Relaxed structures from a DFT study of a free-standing (001) film of 10 cation layers cut from rutile (P42/mnm) TiO2; 2×2 cell, with 2 × (O replaced by 2 Cl) on each face per 84 Å² cell

They can include metastable forms, forms that only their symmetry keeps from distorting, and reference structures, such as a clean host or a free molecule. Many lattices were held, and may come from another functional. Learned potentials proposed many of the starting structures, and made any amorphous part.

A film (8 Cl, 76 O and 40 Ti atoms), relaxed in r2SCAN+rVV10:
124
Lattice="9.1678 0 0 0 9.1678 0 0 0 31.5" pbc="T T F"
Cl 0.533 4.068 7.03
Cl 5.027 4.615 7.008
Cl 8.47 8.01 7.667
Cl 5.755 1.003 8.251
O 1.375 1.391 9.012
O 3.249 3.337 9.138
O 5.891 6.463 9.143
O 3.345 7.785 9.103
Ti 5.053 8.113 9.052
O 7.808 3.245 9.192
Ti 0.117 4.48 9.179
Ti 4.553 4.548 9.187
O 1.337 5.937 9.205
Ti 0.166 0.148 9.26
Ti 2.365 2.28 10.312
Ti 2.272 6.83 10.361
O 8.163 0.811 10.504
Ti 7.01 2.443 10.509
O 5.522 3.718 10.504
O 8.263 5.501 10.528
O 0.931 3.649 10.574
O 3.733 5.531 10.587
O 0.892 8.282 10.553
O 3.643 0.976 10.673
O 5.645 8.32 10.738
Ti 6.84 6.674 10.805
Ti 4.5 0.145 11.989
O 1.32 1.393 12.05
O 3.165 3.215 12.05
O 7.795 3.193 12.013
O 1.407 5.993 12.03
O 5.96 1.45 12.058
O 5.968 5.924 12.143
O 7.783 7.733 12.095
O 3.214 7.812 12.071
Ti 9.091 9.154 12.142
Ti 4.462 4.539 12.151
Ti 0.025 4.672 12.168
Ti 2.201 2.254 13.402
Ti 2.337 6.939 13.399
O 8.241 0.89 13.536
Ti 6.782 2.293 13.468
O 0.895 3.705 13.541
O 5.466 3.698 13.54
O 3.671 5.488 13.55
O 8.274 5.485 13.53
O 0.877 8.276 13.522
O 3.673 0.938 13.553
O 5.491 8.291 13.591
Ti 6.838 6.963 13.705
Ti 0.032 0.006 15.04
Ti 4.545 0.006 14.989
O 1.387 1.4 14.996
O 5.971 1.426 15.011
O 3.19 3.208 15.025
O 7.766 3.209 15.003
O 1.377 5.994 15.012
O 3.171 7.794 14.998
Ti 0.033 4.572 15.111
Ti 4.54 4.588 15.12
O 5.977 5.98 15.064
O 7.791 7.775 15.069
Ti 2.313 2.319 16.426
Ti 6.872 2.361 16.394
Ti 2.289 6.827 16.393
O 3.684 0.901 16.509
O 8.271 0.92 16.471
O 0.895 3.69 16.487
O 5.483 3.697 16.53
O 3.678 5.499 16.504
O 8.252 5.484 16.524
O 0.902 8.298 16.496
O 5.476 8.273 16.489
Ti 6.86 6.826 16.639
Ti 4.644 9.118 17.928
Ti 9.069 9.156 17.908
O 1.379 1.433 17.986
O 5.992 1.38 17.95
O 3.182 3.21 17.973
O 7.773 3.19 17.983
O 1.388 5.994 17.963
O 5.953 5.989 18.039
O 3.21 7.763 17.967
O 7.759 7.811 17.982
Ti 9.097 4.69 18.119
Ti 4.656 4.544 18.156
Ti 6.884 2.259 19.323
Ti 2.209 2.363 19.34
Ti 2.398 6.819 19.333
O 3.655 0.95 19.436
O 8.278 0.89 19.447
O 0.929 8.263 19.406
O 5.496 3.627 19.489
O 0.88 3.715 19.47
O 3.65 5.452 19.491
O 8.233 5.551 19.453
O 5.466 8.305 19.462
Ti 6.799 6.919 19.724
Ti 0.199 9.142 20.773
Ti 4.377 0.159 20.874
O 7.77 3.133 20.936
O 1.381 5.969 20.934
O 5.843 5.991 20.866
O 3.169 7.787 20.943
O 6.006 1.29 21
O 1.386 1.403 20.951
O 3.242 3.24 20.981
Ti 0.045 4.465 21.145
O 7.772 7.933 21.095
Ti 4.566 4.7 21.276
Ti 6.702 2.434 22.22
O 3.628 0.858 22.32
Ti 2.427 2.348 22.339
O 0.943 3.57 22.317
O 8.183 5.521 22.305
Ti 2.244 6.805 22.261
O 0.737 8.237 22.33
O 5.502 3.686 22.51
O 3.59 5.631 22.491
Ti 8.316 7.182 22.778
Cl 8.056 1.465 23.712
Cl 6.614 7.561 24.138
Cl 1.077 6.374 24.307
Cl 2.818 2.776 24.492

A film (8 Cl, 76 O and 40 Ti atoms), relaxed in r2SCAN+rVV10:
124
Lattice="9.1678 0 0 0 9.1678 0 0 0 31.5" pbc="T T F"
Cl 4.035 0.557 7.018
Cl 4.58 5.062 7.011
Cl 7.993 8.489 7.664
Cl 0.984 5.777 8.26
O 1.37 1.392 9.018
O 3.31 3.267 9.144
O 7.76 3.362 9.1
Ti 8.098 5.072 9.068
O 6.448 5.912 9.142
Ti 4.442 0.144 9.167
O 5.906 1.36 9.2
Ti 4.518 4.571 9.184
O 3.21 7.839 9.191
Ti 0.135 0.175 9.258
Ti 2.238 2.399 10.323
Ti 6.808 2.293 10.35
O 8.256 0.907 10.546
O 3.695 5.547 10.495
Ti 2.414 7.028 10.51
O 0.784 8.178 10.508
O 5.47 8.286 10.516
O 3.624 0.952 10.58
O 5.508 3.752 10.589
O 0.942 3.669 10.677
O 8.292 5.666 10.751
Ti 6.646 6.862 10.802
O 1.361 1.345 12.049
O 5.973 1.421 12.024
Ti 0.114 4.518 12.022
O 3.169 7.809 12.014
Ti 4.647 0.059 12.132
O 3.186 3.188 12.05
O 7.79 3.228 12.065
Ti 4.526 4.466 12.149
O 1.431 5.975 12.06
O 5.891 5.995 12.142
O 7.695 7.81 12.095
Ti 9.102 9.143 12.141
Ti 2.216 2.231 13.41
Ti 6.914 2.363 13.399
O 3.68 0.915 13.525
O 8.25 0.897 13.531
O 5.466 3.689 13.537
Ti 2.261 6.808 13.464
O 0.863 8.258 13.522
O 5.447 8.304 13.534
O 0.913 3.689 13.566
O 3.673 5.484 13.55
O 8.269 5.504 13.581
Ti 6.98 6.811 13.691
Ti 4.551 0.007 15.026
O 1.394 1.385 14.995
O 5.958 1.408 15.008
O 3.196 3.194 15.022
O 7.762 3.2 14.993
O 1.386 5.996 15.008
O 3.171 7.791 15.007
Ti 0.019 9.161 15.04
Ti 0.023 4.549 15.083
Ti 4.519 4.61 15.116
O 5.96 5.988 15.063
O 7.764 7.794 15.068
Ti 2.304 2.319 16.423
Ti 6.808 2.315 16.361
Ti 2.317 6.878 16.42
O 3.674 0.898 16.504
O 8.27 0.925 16.468
O 0.89 3.695 16.489
O 5.478 3.701 16.525
O 3.663 5.494 16.509
O 8.249 5.489 16.515
O 0.889 8.289 16.495
O 5.462 8.272 16.493
Ti 6.848 6.83 16.629
O 5.984 1.379 17.945
Ti 9.054 9.162 17.909
O 1.373 1.43 17.984
O 3.18 3.203 17.973
O 7.769 3.193 17.978
O 1.384 5.996 17.966
O 5.946 5.988 18.034
O 3.199 7.763 17.967
O 7.748 7.814 17.979
Ti 4.644 9.123 17.962
Ti 4.655 4.536 18.148
Ti 9.088 4.689 18.089
Ti 6.901 2.284 19.307
Ti 2.197 2.367 19.337
Ti 2.378 6.796 19.343
O 3.65 0.944 19.438
O 8.27 0.889 19.445
O 8.229 5.549 19.446
O 0.923 8.264 19.405
O 5.49 3.623 19.489
O 0.876 3.717 19.463
O 3.645 5.449 19.488
O 5.458 8.302 19.46
Ti 6.806 6.902 19.717
Ti 0.193 9.14 20.772
Ti 4.37 0.158 20.887
O 1.377 1.404 20.95
O 7.764 3.13 20.929
O 1.377 5.969 20.93
O 5.838 5.987 20.86
O 3.166 7.783 20.949
O 5.997 1.279 21.008
O 3.236 3.237 20.979
Ti 0.038 4.464 21.133
O 7.766 7.929 21.09
Ti 4.563 4.695 21.273
Ti 6.695 2.424 22.214
O 3.613 0.856 22.325
Ti 2.414 2.352 22.337
O 0.934 3.573 22.312
O 8.18 5.52 22.296
Ti 2.243 6.804 22.265
O 0.731 8.232 22.327
O 5.498 3.681 22.506
O 3.583 5.624 22.488
Ti 8.308 7.18 22.772
Cl 8.06 1.448 23.694
Cl 6.602 7.551 24.132
Cl 1.071 6.372 24.307
Cl 2.808 2.78 24.489

A film (8 Cl, 76 O and 40 Ti atoms), relaxed in r2SCAN+rVV10:
124
Lattice="9.1678 0 0 0 9.1678 0 0 0 31.6" pbc="T T F"
Cl 8.685 4.596 7.023
Cl 4.123 5.037 7.011
Cl 5.323 1.189 7.726
Cl 8.008 8.16 8.263
O 3.227 7.776 9.022
Ti 8.714 1.047 9.067
O 1.251 1.381 9.118
O 7.887 2.71 9.141
O 1.349 5.824 9.138
O 3.228 3.254 9.22
Ti 0.032 4.62 9.192
Ti 4.476 4.683 9.182
O 5.921 5.958 9.205
Ti 4.432 9.028 9.289
Ti 2.219 6.894 10.304
Ti 2.315 2.342 10.38
O 5.495 3.672 10.503
O 8.228 5.454 10.496
Ti 6.746 6.74 10.518
O 5.6 8.371 10.531
O 3.693 0.897 10.564
O 0.849 3.638 10.605
O 3.655 5.521 10.594
O 8.111 0.856 10.748
O 0.944 8.197 10.671
Ti 6.908 2.509 10.779
O 3.182 3.181 12.045
O 5.961 5.979 12.019
Ti 0.097 9.021 12.002
O 1.377 1.358 12.088
O 5.967 1.459 12.094
O 7.768 3.255 12.138
O 1.414 5.965 12.052
O 7.802 7.72 12.071
O 3.264 7.789 12.053
Ti 4.637 0.005 12.186
Ti 0.124 4.633 12.159
Ti 4.507 4.55 12.174
Ti 2.252 2.229 13.424
Ti 2.365 6.929 13.403
O 3.71 0.902 13.549
O 0.911 3.684 13.549
O 5.471 3.7 13.549
O 3.682 5.475 13.54
O 8.283 5.472 13.55
Ti 6.958 6.884 13.475
O 5.519 8.285 13.543
O 8.261 0.889 13.587
Ti 6.912 2.185 13.637
O 0.915 8.242 13.566
Ti 0.011 0.027 15.027
O 1.407 1.386 15.015
O 3.202 3.183 15.033
O 7.777 3.188 15.048
O 1.403 5.961 15.014
O 5.98 5.974 15.018
O 3.209 7.766 15.006
O 7.781 7.76 15.013
Ti 4.561 0.01 15.119
O 5.975 1.396 15.06
Ti 4.635 4.507 15.108
Ti 0.015 4.572 15.121
Ti 2.299 2.333 16.429
Ti 2.3 6.809 16.378
Ti 6.88 6.833 16.402
O 3.693 0.891 16.511
O 8.284 0.893 16.508
O 0.902 3.671 16.507
O 5.497 3.673 16.518
O 3.69 5.479 16.519
O 8.272 5.477 16.514
O 0.913 8.268 16.504
O 5.491 8.273 16.511
Ti 6.908 2.321 16.551
O 1.409 1.394 17.996
O 5.985 1.401 18.005
O 3.188 3.189 17.994
O 7.772 3.187 18.012
O 1.389 5.982 17.967
O 5.972 5.978 17.964
O 3.197 7.787 17.97
O 7.78 7.777 17.965
Ti 0.075 9.147 17.965
Ti 4.61 9.107 18.037
Ti 9.13 4.617 18.139
Ti 4.518 4.658 18.131
Ti 2.247 6.93 19.328
Ti 6.867 6.909 19.318
Ti 2.259 2.363 19.398
O 5.498 8.266 19.446
O 3.695 0.911 19.483
O 8.275 0.922 19.466
Ti 6.768 2.329 19.457
O 0.899 3.686 19.492
O 5.48 3.692 19.495
O 3.651 5.503 19.465
O 8.249 5.496 19.459
O 0.903 8.275 19.453
Ti 9.036 0.175 20.936
O 6.025 1.341 20.948
O 3.186 3.188 20.94
O 1.375 6.032 20.938
O 7.817 7.746 20.926
Ti 4.503 0.187 20.989
O 1.4 1.326 20.999
O 7.807 3.206 20.978
O 5.956 5.981 20.954
O 3.25 7.774 20.954
Ti 4.594 4.479 21.221
Ti 0.038 4.559 21.209
Ti 2.472 6.728 22.191
Ti 7.024 6.727 22.18
O 8.184 0.862 22.321
O 3.707 0.981 22.316
O 5.511 3.51 22.343
O 1.028 3.666 22.319
Ti 2.293 2.247 22.366
Ti 7.01 2.333 22.395
O 3.647 5.459 22.521
O 8.229 5.494 22.517
Cl 1.087 8.043 23.425
Cl 5.617 8.114 23.356
Cl 7.465 2.795 24.514
Cl 2.193 2.179 24.589

A film (8 Cl, 76 O and 40 Ti atoms), relaxed in r2SCAN+rVV10:
124
Lattice="9.1678 0 0 0 9.1678 0 0 0 31.7" pbc="T T F"
Cl 4.436 0.145 7.024
Cl 0.55 8.686 7.121
Cl 3.34 3.398 8.233
Cl 7.909 3.341 8.274
O 1.349 5.971 9.106
O 5.926 6 9.1
Ti 4.57 0.053 9.243
O 5.999 1.295 9.302
O 1.301 1.424 9.303
O 3.321 7.792 9.306
O 7.787 7.942 9.282
Ti 0.107 9.12 9.255
Ti 0.15 4.732 9.443
Ti 4.755 4.727 9.432
Ti 2.32 6.91 10.416
Ti 6.875 6.972 10.401
O 3.69 0.976 10.608
Ti 6.793 2.096 10.631
O 0.923 8.248 10.649
O 8.314 0.956 10.683
Ti 2.159 2.128 10.654
O 0.949 3.722 10.693
O 5.545 3.688 10.659
O 3.661 5.425 10.685
O 8.241 5.478 10.668
O 5.466 8.268 10.682
O 5.979 1.385 12.141
O 3.183 7.775 12.132
O 7.766 7.779 12.126
O 1.398 1.38 12.153
O 3.199 3.182 12.176
O 7.784 3.2 12.171
O 1.365 5.967 12.164
O 5.946 5.958 12.153
Ti 4.563 9.077 12.206
Ti 9.069 9.154 12.225
Ti 4.556 4.565 12.295
Ti 9.14 4.582 12.312
Ti 6.836 6.826 13.48
Ti 2.227 6.864 13.495
O 3.685 0.891 13.628
O 8.268 0.899 13.632
Ti 2.353 2.336 13.606
Ti 6.921 2.353 13.578
O 3.677 5.483 13.647
O 0.895 8.283 13.629
O 5.476 8.277 13.618
O 0.895 3.678 13.658
O 5.478 3.673 13.653
O 8.26 5.494 13.655
Ti 4.546 0.025 15.147
O 1.401 1.392 15.121
O 5.981 1.392 15.105
O 3.191 3.188 15.118
O 7.776 3.193 15.11
O 1.395 5.982 15.11
O 5.969 5.986 15.097
O 3.196 7.781 15.113
O 7.778 7.788 15.098
Ti 4.566 4.61 15.215
Ti 0.046 9.146 15.189
Ti 0.055 4.59 15.255
Ti 6.895 2.231 16.497
Ti 2.309 6.92 16.51
Ti 6.907 6.905 16.452
O 3.689 0.901 16.592
O 8.28 0.907 16.598
Ti 2.268 2.256 16.569
O 0.911 3.688 16.61
O 5.48 3.69 16.599
O 3.676 5.476 16.604
O 8.268 5.491 16.61
O 0.905 8.265 16.594
O 5.479 8.272 16.589
O 1.401 1.402 18.083
O 5.974 1.396 18.055
O 3.188 3.188 18.084
O 7.774 3.205 18.054
Ti 4.645 4.549 18.125
O 1.388 5.988 18.087
O 5.961 5.98 18.052
O 3.188 7.77 18.075
O 7.768 7.791 18.052
Ti 4.611 9.094 18.105
Ti 9.144 0.054 18.219
Ti 9.112 4.636 18.227
Ti 6.863 2.324 19.412
Ti 6.847 6.905 19.399
O 8.256 0.929 19.543
Ti 2.268 2.395 19.507
O 5.484 3.676 19.539
Ti 2.196 6.891 19.483
O 5.474 8.268 19.538
O 3.666 0.893 19.56
O 0.892 3.69 19.581
O 3.673 5.487 19.569
O 8.245 5.52 19.555
O 0.902 8.282 19.577
O 6.01 1.355 21.016
O 3.238 3.153 21.023
O 7.769 3.22 21.041
O 5.971 5.926 21.044
O 1.393 5.99 21.02
O 7.719 7.802 21.014
Ti 4.416 0.135 21.057
O 1.377 1.367 21.065
Ti 4.388 4.675 21.075
O 3.262 7.78 21.104
Ti 0.097 4.589 21.308
Ti 0.031 9.136 21.292
Ti 7.024 2.147 22.271
Ti 7.019 6.713 22.267
O 3.723 1.006 22.41
O 1.065 3.676 22.432
O 3.582 5.456 22.408
O 0.902 8.129 22.406
Ti 2.244 2.187 22.463
Ti 2.345 6.893 22.459
O 8.262 0.946 22.601
O 8.287 5.536 22.604
Cl 5.641 3.556 23.446
Cl 5.699 8.128 23.474
Cl 1.807 1.742 24.594
Cl 2.459 7.046 24.676

A film (8 Cl, 76 O and 40 Ti atoms), relaxed in r2SCAN+rVV10:
124
Lattice="9.1678 0 0 0 9.1678 0 0 0 31.6" pbc="T T F"
Cl 4.122 0.534 7.014
Cl 0.455 8.643 7.02
Cl 5.736 5.94 8.146
Cl 8.013 3.23 8.152
O 3.202 3.267 9.031
O 1.382 5.9 9.031
Ti 4.502 0.065 9.153
O 5.995 1.252 9.225
O 1.308 1.367 9.182
O 3.277 7.804 9.18
O 7.753 7.92 9.225
Ti 0.081 9.108 9.163
Ti 4.47 4.454 9.342
Ti 0.114 4.715 9.348
Ti 2.271 2.263 10.323
Ti 2.31 6.909 10.32
Ti 6.785 2.086 10.533
O 5.572 3.708 10.54
O 8.179 5.465 10.543
Ti 6.971 7.082 10.532
O 3.677 0.935 10.551
O 8.322 0.963 10.585
O 0.872 3.687 10.61
O 3.712 5.483 10.605
O 0.907 8.233 10.552
O 5.428 8.207 10.582
O 1.42 1.404 12.043
O 5.975 1.367 12.04
O 3.164 7.765 12.042
O 7.775 7.807 12.041
Ti 0.033 0.114 12.132
O 3.231 3.219 12.058
O 7.763 3.196 12.086
O 1.353 5.95 12.057
O 5.986 5.978 12.086
Ti 4.547 9.052 12.109
Ti 9.132 4.545 12.224
Ti 4.62 4.628 12.209
Ti 2.369 2.334 13.397
Ti 2.203 6.84 13.399
O 3.687 0.89 13.529
O 8.278 0.905 13.536
Ti 6.903 2.33 13.487
Ti 6.857 6.834 13.489
O 0.895 8.278 13.533
O 5.472 8.27 13.533
O 0.893 3.672 13.559
O 5.486 3.679 13.563
O 3.691 5.496 13.552
O 8.265 5.497 13.565
Ti 4.537 0.02 15.05
O 1.398 1.383 15.021
O 5.979 1.389 15.012
O 3.191 3.19 15.014
O 7.776 3.187 15.014
O 1.398 5.973 15.015
O 5.977 5.988 15.014
O 3.19 7.782 15.019
O 7.773 7.783 15.013
Ti 4.532 4.572 15.124
Ti 0.054 9.148 15.099
Ti 0.052 4.582 15.165
Ti 2.261 2.246 16.426
Ti 6.9 2.233 16.403
Ti 2.317 6.919 16.419
Ti 6.897 6.895 16.4
O 3.689 0.901 16.498
O 8.277 0.901 16.503
O 0.912 3.684 16.516
O 5.481 3.689 16.505
O 3.678 5.477 16.512
O 8.271 5.489 16.517
O 0.901 8.258 16.501
O 5.477 8.272 16.496
O 1.402 1.4 17.982
O 5.974 1.395 17.962
O 3.192 3.19 17.987
O 7.775 3.202 17.958
Ti 4.638 4.538 18.034
O 1.39 5.985 17.995
O 5.965 5.982 17.96
O 3.186 7.77 17.981
O 7.768 7.788 17.967
Ti 4.612 9.098 18.009
Ti 9.155 0.058 18.126
Ti 9.119 4.633 18.138
Ti 6.867 2.321 19.318
Ti 6.847 6.906 19.321
O 8.257 0.927 19.449
Ti 2.274 2.391 19.392
O 5.489 3.677 19.445
Ti 2.198 6.889 19.391
O 5.473 8.267 19.444
O 3.665 0.892 19.466
O 0.893 3.687 19.489
O 3.678 5.489 19.476
O 8.245 5.517 19.461
O 0.903 8.28 19.485
O 6.01 1.354 20.92
O 3.239 3.154 20.924
O 7.771 3.217 20.947
O 1.394 5.989 20.926
O 7.718 7.8 20.925
Ti 4.414 0.135 20.964
O 1.377 1.364 20.971
Ti 4.387 4.67 20.983
O 5.973 5.926 20.954
O 3.261 7.779 21.014
Ti 0.098 4.586 21.214
Ti 0.034 9.137 21.201
Ti 7.023 2.145 22.177
Ti 7.02 6.71 22.181
O 3.729 1.009 22.316
O 1.068 3.677 22.338
O 3.582 5.455 22.315
O 0.901 8.126 22.315
Ti 2.244 2.187 22.362
Ti 2.344 6.89 22.368
O 8.259 0.943 22.509
O 8.289 5.533 22.512
Cl 5.642 3.561 23.348
Cl 5.698 8.123 23.388
Cl 1.8 1.731 24.49
Cl 2.455 7.036 24.586

A film (8 Cl, 76 O and 40 Ti atoms), relaxed in r2SCAN+rVV10:
124
Lattice="9.1678 0 0 0 9.1678 0 0 0 31.5" pbc="T T F"
Cl 4.051 5.048 7.012
Cl 5.114 8.711 7.013
Cl 1.353 1.16 8.14
Cl 7.808 3.434 8.14
O 1.312 5.973 9.021
O 7.849 7.789 9.021
O 5.83 1.419 9.216
O 3.331 3.175 9.216
Ti 4.52 4.671 9.153
O 5.948 5.896 9.172
O 3.213 7.867 9.171
Ti 4.641 9.091 9.153
Ti 0.127 4.704 9.333
Ti 9.034 9.058 9.333
Ti 2.321 6.9 10.312
Ti 6.84 6.863 10.312
O 8.286 0.992 10.53
Ti 6.666 2.206 10.521
Ti 2.495 2.389 10.521
O 0.875 3.603 10.53
O 3.645 5.497 10.543
O 5.516 8.266 10.543
O 3.618 0.851 10.577
O 5.543 3.744 10.577
O 8.267 5.461 10.598
O 0.894 8.302 10.598
O 5.946 1.396 12.031
O 3.215 3.199 12.031
O 1.364 5.942 12.049
O 5.983 6.009 12.033
O 3.178 7.754 12.033
O 7.797 7.821 12.049
O 1.385 1.412 12.077
O 7.776 3.183 12.078
Ti 4.693 4.623 12.122
Ti 4.468 9.14 12.122
Ti 0.037 0.042 12.201
Ti 9.123 4.553 12.201
Ti 2.255 6.799 13.387
Ti 6.906 6.964 13.387
O 3.678 0.898 13.526
Ti 2.257 2.27 13.477
Ti 6.904 2.325 13.476
O 5.483 3.698 13.526
O 3.691 5.485 13.527
O 8.253 5.481 13.543
O 0.908 8.282 13.543
O 5.47 8.277 13.527
O 8.257 0.906 13.556
O 0.904 3.69 13.556
O 1.398 1.399 15.005
O 5.968 1.399 15.004
O 3.193 3.197 15.004
O 7.763 3.197 15.005
O 1.388 5.988 15.006
O 5.967 5.982 15.011
O 3.194 7.782 15.011
O 7.774 7.776 15.006
Ti 0.012 4.637 15.116
Ti 4.556 4.643 15.091
Ti 4.606 9.119 15.091
Ti 9.15 9.125 15.116
Ti 2.341 2.281 16.39
Ti 6.82 2.315 16.39
Ti 2.342 6.905 16.413
Ti 6.82 6.858 16.413
O 3.683 0.904 16.498
O 8.268 0.899 16.499
O 0.893 3.697 16.499
O 5.478 3.692 16.498
O 3.678 5.494 16.494
O 8.27 5.498 16.502
O 0.892 8.266 16.502
O 5.483 8.269 16.494
O 1.384 1.395 17.947
O 7.777 3.201 17.947
Ti 9.134 0.04 18.026
O 5.976 1.391 17.96
O 3.185 3.204 17.96
Ti 0.026 4.557 18.026
O 1.401 5.975 17.979
O 5.982 5.987 17.977
O 3.179 7.777 17.977
O 7.76 7.789 17.979
Ti 4.5 0.04 18.12
Ti 4.661 4.556 18.12
Ti 2.251 2.336 19.305
Ti 6.91 2.26 19.305
O 8.276 0.908 19.428
O 0.885 3.688 19.428
Ti 2.322 6.773 19.382
Ti 6.839 6.991 19.382
O 3.644 0.932 19.456
O 5.518 3.664 19.456
O 3.709 5.483 19.472
O 8.26 5.513 19.475
O 0.901 8.25 19.474
O 5.452 8.28 19.472
O 6.005 1.396 20.905
O 3.157 3.199 20.905
O 1.437 5.928 20.923
O 7.724 7.835 20.923
O 1.308 1.416 20.968
O 7.853 3.179 20.969
Ti 9.074 4.796 20.982
O 5.96 5.95 20.964
O 3.202 7.813 20.964
Ti 0.088 8.967 20.981
Ti 4.557 4.625 21.195
Ti 4.604 9.139 21.194
Ti 2.406 2.167 22.17
Ti 6.756 2.428 22.17
O 3.584 5.508 22.337
O 8.29 5.629 22.293
O 0.872 8.134 22.292
O 5.578 8.255 22.337
Ti 6.793 6.817 22.352
Ti 2.368 6.946 22.352
O 3.677 0.984 22.482
O 5.484 3.611 22.482
Cl 8.025 0.951 23.372
Cl 1.135 3.645 23.37
Cl 6.401 6.335 24.487
Cl 2.758 7.425 24.488
